Calculated properties

| crystal | symmetry | theory | result |
|---|---|---|---|
| Y6Ir2Te3Se | C2/m | r2SCAN+rVV10 | DOS at the Fermi level 0.33 per eV per atom |
| Au3 Ba2 Ga4 In1 | P-4m2 | r²SCAN | NN Au–Ga separation 2.65 angstrom; NN In–Ga separation 2.77 angstrom; NN Ba–Ga separation 3.49 angstrom |
| Y4MgPd5 | P4/mmm | r²SCAN | colour parameter L* 76; CIE a* 3; CIE 1976 b* coordinate 11; CIELAB chroma C* 12 |
| Ba1 Co2 O7 Si2 | C2/c | r2SCAN+U | Curie point 9.1 K; molecular-field ordering temperature 29 K; Weiss temperature -21 K; magnon band width 6.6 meV |
| AuSnGeAs | R3m | r2SCAN+rVV10 | maximum ρλ over the transport axes 18.7 ×10⁻¹⁶ Ω m² |
| As3 La2 Ni4 Sn1 | P-4m2 | r²SCAN | C_abs/V of a small sphere in water (400–700 nm) 17 μm²/μm³; C_abs/V of a small sphere in water (700–1350 nm) 7.8 μm²/μm³ |
| Co1 Ge8 Sc4 | Pmm2 | r²SCAN | ε1 at 633 nm 1.7; ε2 at 633 nm 20 |
| C6H14Cl2N2O2Zn | P-1 | r2SCAN+rVV10 shifted to the HSE06 gap | refractive index n at 28° from [010] (λ = 589 nm) 1.56; refractive index n at 13° from [100] (λ = 589 nm) 1.66; n(589 nm) at 37° from c 1.69 |
| K2MnO4 | Pnma | HSE06 | largest absolute integrated magnetization in any Mn atomic sphere 0.81 Bohr magnetons |
| Np3 O10 Rb4 | I4/mmm | r2SCAN+U | volume 17.3 Å^3/atom |
| Au1 Ca6 Ir1 | P-31c | r²SCAN | enthalpy of formation -0.37 eV per atom |
| Cd1 Cs2 P2 Zn1 | Ibam | r2SCAN+rVV10 | energy above hull (E_hull) 23 meV/atom; atomisation energy per atom 2.44 eV per atom; theoretical density 5.11 g/cm³ |